Calculated properties

At the GGA-PBEsol level, the (110) face of tantalum titanium carbide (TaTiC2) (space group P4/mmm) (6.6 Å thick film) shows a DOS within ~0.2 eV of EF of 0.281 states/eV per atom.
At the r²SCAN level, the Fe-Ru compound FeRu (space group P4/mmm) (remark: doubtful: it includes the strain energy of another functional's geometry) shows an enthalpy of mixing ΔH_mix with respect to pure Fm-3m ruthenium and Fm-3m iron of 53.45 meV per atom.